Within DFT-r2SCAN, BaZnO₂ (barium zincate) [Cmcm, orthorhombic] is found to have a highest zone-centre vibration of the computed cell of 656.4 cm⁻¹.
La₃Bi₆SbAs₂ [C2/m, monoclinic] (+1% biaxial strain in the (010) plane) was studied in DFT-HSE06, where its density of states within about 0.4 eV of the Fermi level equals 0.486 states/eV per atom, its energy relative to the unstrained cell equals 2.057 meV/atom and its mean in-plane stress, positive in tension equals 1.135 GPa.
Within DFT-PBEsol, YMnPb [P6₃/mmc, hexagonal] is found to have a density of states within about 0.2 eV of the Fermi level of 0.994 states/eV per atom, a spin polarisation near the Fermi level of -54.00 %, a shear modulus (Hill average) of 40.09 GPa, a Young's modulus (Hill average) of 100.3 GPa, an elastic constant C11 of 140.0 GPa and an elastic constant C12 of 71.11 GPa.
LuTi₂Ga₄ [I4/mmm, tetragonal] (+3.6% uniaxial strain along [001], other dimensions held) was studied in HSE12+SOC, where its density of states within about 0.2 eV of the Fermi level equals 0.438 states/eV per atom, its energy relative to the unstrained cell equals 11.42 meV/atom and its uniaxial stress, positive in tension equals 5.603 GPa.
Within HISS, MnInAl₂ [I4/mmm, tetragonal] (remark: doubtful; without LO-TO splitting) is found to have a highest zone-center phonon of 237 cm⁻¹.
LiAg₂Sc₃O₆ [C2/m, monoclinic] was studied in DFT-PBEsol, where its electron effective mass equals 0.70 electron masses.
Within DFT-PBEsol, HfTiSi [I4/mmm, tetragonal] is found to have a calculated band gap of 0.00 eV.
Na₂ScO₆Cl [R3̄, rhombohedral] was studied in DFT-r2SCAN, where its calculated band gap equals 1.56 eV.
Within DFT-PBEsol, Sr₂AuAs [R3m, rhombohedral] is found to have a formation energy of -0.81 eV per atom.
VCu₃ [P4/mmm, tetragonal] was studied in vdW-DF3-opt2, where its volume equals 11.9 Å³ per atom.
Within PBEsol+SOC, Y₂Mn₂CSi₂ [C2/m, monoclinic] (at 1.5 GPa) is found to have a density of states within about 0.2 eV of the Fermi level of 0.608 states/eV per atom, a largest spin moment on one atom of 1.021 μB and a largest orbital moment on one atom, in size of 0.014 μB.
Within DFT-r2SCAN, WHfSi₂ [Imm2, orthorhombic] is found to have a density of 10.76 g/cm³, a mean distance to the nearest neighbour of 2.580 Å, a lattice constant a of 3.241 Å, a lattice constant b of 7.813 Å, a lattice constant c of 5.099 Å and a mean distance from the Hf site to its 12 nearest neighbours of 2.889 Å.